Simulation summary

ωB97M-V//ωB97X-D3(BJ) run on gaseous NiOBr, name: bromooxonickel (remark: the doublet is spin-contaminated, so the true gap may differ much) finished: Eel(doublet) − Eel(quartet) = 0.21 eV
HSE06 run on InGaZnO4 in P2/m, hafnium–lithium complex (Hf_{In}–Li_{Zn}), chemically ordered cations, lowest-energy relaxed structure in each charge state (remark: the pair may not be bound; the supercell may bias an open shell's anisotropy; not checked against measurements) finished: change in formation energy per unit tensile biaxial strain in the (001) plane for charge state +2 with the Fermi level at the valence band maximum = 107 meV/%, strain derivative of the defect formation energy under uniaxial tension along [100], charge state +2, Fermi level at the VBM = 0 meV/%